DFT results

PBE+D3 predicts that a sheet of Bi2Br2ClI3 (remark: doubtful) has a valence band maximum below the vacuum level of 6.69 eV.
LDA gives a sheet of BiSbSe3 (remark: doubtful) a valence band maximum below the vacuum level of 5.67 eV.
GGA-PBE predicts that a sheet of Sn2PtS2Se4 (+1.6% biaxial strain in its plane) has a valence band maximum below the vacuum level of 6.08 eV.
GGA-PBEsol predicts that a 2D form of GeBi₂Te₄ (isotropic in-plane strain of +1%) (remark: doubtful) has a valence band maximum below the vacuum level of 4.69 eV.